DFT (r2SCAN) run on Bi3O3(PO4) in C2/m finished: P–O nearest-neighbor distance = 1.53 Å, Bi–O nearest-neighbor distance = 2.21 Å
DFT (r2SCAN) run on WMnB in Pmma, #51 finished: shortest B–B bond length = 1.90 Å, Mn–B nearest-neighbor distance = 2.15 Å, W–B nearest-neighbor distance = 2.34 Å
r2SCAN+rVV10 run on Fr2TiS3 in Cmcm, #63 finished: Ti–S nearest-neighbor distance = 2.23 Å, Fr–S nearest-neighbor distance = 3.54 Å
DFT (r2SCAN) run on CaBiRuO6 in P-31c, #163 finished: Ru–O nearest-neighbor distance = 1.94 Å, Bi–O nearest-neighbor distance = 2.13 Å, Ca–O nearest-neighbor distance = 2.39 Å
r2SCAN+rVV10 run on Ca2As in Fm-3m, #225 finished: Ca–As nearest-neighbor distance = 3.01 Å
r2SCAN+U+rVV10 run on MnGa2I2Cl6 in C2/m, #12 finished: Ga–Cl nearest-neighbor distance = 2.22 Å, Ga–I nearest-neighbor distance = 2.47 Å, Mn–Cl nearest-neighbor distance = 2.55 Å
DFT (r2SCAN) run on Cu3GaGe in Pmmn, #59 finished: Cu–Ge nearest-neighbor distance = 2.39 Å, Cu–Ga nearest-neighbor distance = 2.45 Å
DFT (r2SCAN) run on Pu2Pd2In in P4/mbm, #127 finished: shortest Pd–Pd bond length = 2.78 Å, Pu–Pd nearest-neighbor distance = 2.88 Å, Pd–In nearest-neighbor distance = 3.02 Å
r2SCAN+U run on Ca3Fe7Si6O24 in P1, #1 finished: Si–O nearest-neighbor distance = 1.64 Å, Fe–O nearest-neighbor distance = 1.99 Å, Ca–O nearest-neighbor distance = 2.35 Å
r2SCAN+rVV10 run on C12H36I4O6S6Zn in R-3, #148 finished: H–C nearest-neighbor distance = 1.09 Å, O–S nearest-neighbor distance = 1.53 Å, Zn–O nearest-neighbor distance = 2.10 Å, shortest I–I bond length = 2.91 Å, H–I nearest-neighbor distance = 2.97 Å
DFT (r2SCAN) run on HfZr2NiPd3As4 in Pm, #6 finished: Ni–As nearest-neighbor distance = 2.45 Å, Pd–As nearest-neighbor distance = 2.48 Å, Zr–As nearest-neighbor distance = 2.61 Å, Hf–As nearest-neighbor distance = 2.75 Å
DFT (r2SCAN) run on TiTa3V8 in P3m1, #156 finished: shortest V–V bond length = 2.47 Å, Ta–V nearest-neighbor distance = 2.89 Å, Ti–V nearest-neighbor distance = 2.89 Å
r2SCAN+rVV10 run on Ho2Se3 in Fddd finished: Ho–Se nearest-neighbor distance = 2.82 Å
DFT (r2SCAN) run on La2PdAu3Ge4 in P-4m2 finished: Au–Ge nearest-neighbor distance = 2.53 Å, Pd–Ge nearest-neighbor distance = 2.59 Å, La–Ge nearest-neighbor distance = 3.37 Å
r2SCAN+U run on K3Tl3NiF8 in R-3m, #166 finished: Ni–F nearest-neighbor distance = 2.05 Å, K–F nearest-neighbor distance = 2.59 Å, Tl–F nearest-neighbor distance = 2.73 Å
r2SCAN+rVV10 run on Tl2CuCdCl6 in I4/m, #87 finished: Cu–Cl nearest-neighbor distance = 2.28 Å, Cd–Cl nearest-neighbor distance = 2.53 Å, Tl–Cl nearest-neighbor distance = 3.27 Å
DFT (r2SCAN) run on PdZrF6 in P-31c, #163 finished: Zr–F nearest-neighbor distance = 2.02 Å, Pd–F nearest-neighbor distance = 2.17 Å
DFT (r2SCAN) run on Na5Ca2Al(PO4)4 in Cc, #9 finished: P–O nearest-neighbor distance = 1.52 Å, Al–O nearest-neighbor distance = 1.73 Å, Na–O nearest-neighbor distance = 2.27 Å, Ca–O nearest-neighbor distance = 2.30 Å
DFT (r2SCAN) run on Sc4Mg5Ag in P4/mmm, #123 finished: Mg–Ag nearest-neighbor distance = 2.90 Å, Sc–Mg nearest-neighbor distance = 3.08 Å
DFT (r2SCAN) run on La3Zn2Si3 in Cmcm, #63 finished: shortest Si–Si bond length = 2.35 Å, Zn–Si nearest-neighbor distance = 2.45 Å, La–Si nearest-neighbor distance = 3.07 Å, La–Zn nearest-neighbor distance = 3.15 Å
r2SCAN+rVV10 run on Ca2GaBi2 in Cmc21 finished: Ga–Bi nearest-neighbor distance = 2.86 Å, Ca–Bi nearest-neighbor distance = 3.19 Å, Ca–Ga nearest-neighbor distance = 3.23 Å
DFT (r2SCAN) run on ZrCuP in P-6m2, #187 finished: Cu–P nearest-neighbor distance = 2.19 Å, Zr–Cu nearest-neighbor distance = 2.85 Å
r2SCAN+rVV10 run on 4H-NbSe2 in P-6m2, #187 finished: Nb–Se nearest-neighbor distance = 2.60 Å
DFT (r2SCAN) run on CaMgPdGe2 in I-4m2, #119 finished: shortest Ge–Ge bond length = 2.43 Å, Mg–Ge nearest-neighbor distance = 2.62 Å, Pd–Ge nearest-neighbor distance = 2.62 Å, Ca–Ge nearest-neighbor distance = 3.19 Å